DFT results

With r2SCAN, we obtain for CaZnGaSi5As2 [P-3m1] a volume of 21.0 Å³ per atom. Calculations on the (110) face of K6Mg3As4S12 [#220] with r2SCAN (remark: perhaps lowered by a distortion) yield a surface energy of 0.39 J/m².